Calculated properties

PBEsol gives the (112̄0) face of Ni3 Sr2 (P3̄m1, no. 164) (slab thickness = 8.1 Å) an average DOS within approximately ±0.2 eV of the Fermi level of 1.203 states/eV per atom.

HSE06 predicts that the (001) face of Al2 Au5 Zn2 (C2/m, no. 12) (slab thickness = 10.4 Å) has an average DOS within approximately ±0.2 eV of the Fermi level of 0.215 states/eV per atom.